Simulation summary

We ran PET-MAD-S 1.6 (machine-learned potential) on cubic CSe2 (Pa-3, #205) (under an applied pressure of 4 GPa) (remark: doubtful: it includes the strain energy of another functional's geometry) and found that its relative enthalpy ΔH vs. the P42/mnm polymorph is -20.81 meV/atom.